{"formula": "SrAu2Ge2", "sg": "P4/nmm", "case": "(110) surface, 8.9 Å film", "xc": "HSE12s", "mean density of states in a window of roughly ±0.2 eV centred on EF [states/eV per atom]": 0.386}
{"formula": "Zn7Al", "sg": "I4/mmm", "case": "(100) slab, 9.7-Å-thick slab", "xc": "r2SCAN+D3(BJ)", "mean density of states in a window of roughly ±0.2 eV centred on EF [states/eV per atom]": 0.329}
{"formula": "Pt2Ni3", "sg": "I4/mmm", "case": "(101) slab, 5.3-Å-thick slab", "xc": "r2SCAN meta-GGA", "remark": "doubtful", "mean density of states in a window of roughly ±0.2 eV centred on EF [states/eV per atom]": 0.988}
{"formula": "NiSe2", "sg": "I41/amd", "case": "(001) surface, 9.7 Å film", "xc": "HISS", "mean density of states in a window of roughly ±0.2 eV centred on EF [states/eV per atom]": 0.418}
{"formula": "Y4IrAg3", "sg": "P4/mmm", "case": "(110) slab, 9.9-Å-thick slab", "xc": "GGA-PBEsol", "mean density of states in a window of roughly ±0.2 eV centred on EF [states/eV per atom]": 0.770}
{"formula": "ZrAuAl2", "sg": "Cmcm", "case": "(001) surface, 13.4 Å film", "xc": "rMS-RPBEl", "mean density of states in a window of roughly ±0.2 eV centred on EF [states/eV per atom]": 0.662}
{"formula": "Pd6ZnSi", "sg": "I4/mmm", "case": "(100) surface, 6.1 Å film", "xc": "rev-vdW-DF2", "remark": "doubtful", "mean density of states in a window of roughly ±0.2 eV centred on EF [states/eV per atom]": 0.786}
{"formula": "NbMn2S6", "sg": "C2/m", "xc": "rVV10", "mean density of states in a window of roughly ±0.2 eV centred on EF [states/eV per atom]": 0.416, "near-EF spin polarization [%]": -75.74, "GH [GPa]": 26.23, "VRH Young's modulus [GPa]": 65.26, "largest single-site spin moment (m_max) [μ_B]": 2.562, "ν (Hill average)": 0.244}
{"formula": "ScPdAu4", "case": "(010) film, about 9 Å thick (on the ordered crystal's own axes), with Cu for the outermost Au", "xc": "r2SCAN meta-GGA", "mean density of states in a window of roughly ±0.2 eV centred on EF [states/eV per atom]": 0.498}
{"formula": "Ti2TaMo3", "case": "film, in (110) orientation,, around 9 angstroms thick, outermost titanium swapped out for tungsten", "xc": "HSE06 hybrid DFT", "mean density of states in a window of roughly ±0.2 eV centred on EF [states/eV per atom]": 0.625}
{"formula": "LiSrZnF6", "sg": "P312", "case": "(11-20) surface, 5.1 Å film", "xc": "HSE06 hybrid DFT", "mean density of states in a window of roughly ±0.2 eV centred on EF [states/eV per atom]": 0.555}
{"formula": "discandium carbide (Sc2C)", "sg": "P-3m1", "case": "(11-20) slab, 11.5-Å-thick slab", "xc": "SOGGA", "mean density of states in a window of roughly ±0.2 eV centred on EF [states/eV per atom]": 0.861}
{"formula": "plutonium dodecaboride (PuB12)", "sg": "Fm-3m", "case": "(001) slab, 11.1-Å-thick slab", "xc": "r2SCAN meta-GGA", "mean density of states in a window of roughly ±0.2 eV centred on EF [states/eV per atom]": 0.186, "near-EF spin polarization [%]": 2.63, "largest single-site spin moment (m_max) [μ_B]": 4.817}
{"formula": "IrPdGe", "sg": "P4/nmm", "case": "(100) slab, 5.8-Å-thick slab", "xc": "r2SCAN meta-GGA", "mean density of states in a window of roughly ±0.2 eV centred on EF [states/eV per atom]": 0.638}
{"formula": "Hf4PdCu", "sg": "P4/mmm", "case": "(110) surface, 11.2 Å film", "xc": "r2SCAN meta-GGA", "mean density of states in a window of roughly ±0.2 eV centred on EF [states/eV per atom]": 0.720}
{"formula": "Sc6CN2", "case": "film, in (100) orientation,, slab thickness of about 14 Å, indexed in the ordered cell, Sc atoms nearest the surface replaced with Al", "xc": "r2SCAN meta-GGA", "mean density of states in a window of roughly ±0.2 eV centred on EF [states/eV per atom]": 0.448}
{"formula": "Hf2Ni4ZnGa", "case": "film, in (10-10) orientation,, film thickness ~10 Å", "xc": "MS-B86bl", "mean density of states in a window of roughly ±0.2 eV centred on EF [states/eV per atom]": 0.563}
{"formula": "Zr4Al", "sg": "I4/m", "case": "(110) slab, 5.0-Å-thick slab", "xc": "HSE06 hybrid DFT", "mean density of states in a window of roughly ±0.2 eV centred on EF [states/eV per atom]": 1.046}
{"formula": "B19′ NiTi", "case": "(100) slab, 8.4-Å-thick slab", "xc": "HSE06 hybrid DFT", "mean density of states in a window of roughly ±0.2 eV centred on EF [states/eV per atom]": 0.457}
{"formula": "TiV4Cr", "sg": "C2/m", "case": "(010) slab, 8.3-Å-thick slab", "xc": "HSE06 hybrid DFT", "mean density of states in a window of roughly ±0.2 eV centred on EF [states/eV per atom]": 0.785}
{"formula": "Ti4Ir3", "sg": "P6_3/m", "case": "(10-10) slab, 12.9-Å-thick slab", "xc": "HSE12s", "mean density of states in a window of roughly ±0.2 eV centred on EF [states/eV per atom]": 0.439}
{"formula": "Ru3RhPt2", "sg": "P3m1", "case": "(11-20) slab, 5.4-Å-thick slab", "xc": "GGA-PBEsol", "mean density of states in a window of roughly ±0.2 eV centred on EF [states/eV per atom]": 1.653}
{"formula": "Ta3VW4", "sg": "P4/mmm", "case": "(110) slab, 6.7-Å-thick slab", "xc": "r2SCAN+D3(BJ)-ATM+SOC", "remark": "doubtful", "mean density of states in a window of roughly ±0.2 eV centred on EF [states/eV per atom]": 0.868}
{"formula": "Pt8In", "sg": "I4/mmm", "case": "(100) slab, 8.4-Å-thick slab", "xc": "GGA-PBEsol", "mean density of states in a window of roughly ±0.2 eV centred on EF [states/eV per atom]": 1.285}
{"formula": "NbV5W4", "sg": "P4/mmm", "case": "(101) surface, 12.0 Å film", "xc": "r2SCAN meta-GGA", "mean density of states in a window of roughly ±0.2 eV centred on EF [states/eV per atom]": 0.890}
{"formula": "Hf3ZnO", "sg": "Cmcm", "xc": "HSE06 hybrid DFT", "mean density of states in a window of roughly ±0.2 eV centred on EF [states/eV per atom]": 0.396}
{"formula": "VFe2Pt2", "case": "film, in (001) orientation,, ~8 Å thick ({110} of the parent tetragonal lattice)", "xc": "DFT-LDA", "remark": "doubtful", "mean density of states in a window of roughly ±0.2 eV centred on EF [states/eV per atom]": 1.193, "near-EF spin polarization [%]": -28.48, "largest single-site spin moment (m_max) [μ_B]": 2.555}
{"formula": "Zr4NiGa", "sg": "P4/mcc", "case": "(101) slab, 8.2-Å-thick slab", "xc": "r2SCAN meta-GGA", "mean density of states in a window of roughly ±0.2 eV centred on EF [states/eV per atom]": 1.030}
{"formula": "Hf2Mo3Si4", "sg": "P2_1/c", "case": "(100) slab, 12.5-Å-thick slab", "xc": "HSE06 hybrid DFT", "mean density of states in a window of roughly ±0.2 eV centred on EF [states/eV per atom]": 0.405}
{"formula": "Pt2Cu3", "sg": "P42/m", "case": "(110) surface, 8.2 Å film", "xc": "vdW-DF-C09", "mean density of states in a window of roughly ±0.2 eV centred on EF [states/eV per atom]": 0.612}
{"formula": "CaCu2Zn2", "sg": "I4/mmm", "case": "(100) slab, 4.1-Å-thick slab", "xc": "r2SCAN meta-GGA", "mean density of states in a window of roughly ±0.2 eV centred on EF [states/eV per atom]": 0.406}
{"formula": "elemental rhodium (Rh)", "sg": "R-3m", "case": "(0001) slab, 4.4-Å-thick slab", "xc": "rev-vdW-DF2", "mean density of states in a window of roughly ±0.2 eV centred on EF [states/eV per atom]": 1.792}